bare InP(110) surface, neutral O atom on P's site, 1.47 nm² cell
functional: r2SCAN+rVV10
Bader charge of the O atom in the top atomic layer: -1.26 e
net atomic charge of O from Bader analysis, second layer: -1.27 e
net atomic charge of O from Bader analysis, third layer: -1.27 e
Bader atomic charge of O in the fourth atomic layer from the surface: -1.27 e
QTAIM charge of the O atom in the sixth atomic layer: -1.27 e